When In4PSb3 (P-4m2) is calculated with r²SCAN+D3(BJ)-ATM, the ΔEf is -0.22 eV/atom.

We ran HSE06 on IrNbTaHf (F-43m) and found that its ΔEf is -0.50 eV/atom.

We ran r2SCAN on Al3Nb3Si2C4 (P-3m1) and found that its ΔEf is -0.20 eV/atom.

We ran SCAN on Bi4Mg4Rb3K (I4mm) and found that its ΔEf is -0.56 eV/atom.

We ran LAK on ordered AlP0.8Sb0.2 (R3m) (remark: doubtful: it includes the strain energy of another functional's geometry) and found that its ΔEf is -0.58 eV/atom.

We ran PBEsol on Ca2RhCuN (P4/mmm) and found that its ΔEf is -0.46 eV/atom.

When RhRuCa2Ge2 (P-4m2) is calculated with revTPSS, the ΔEf is -0.68 eV/atom.

When PtYLiSi (F-43m) is calculated with r2SCAN, the ΔEf is -0.89 eV/atom.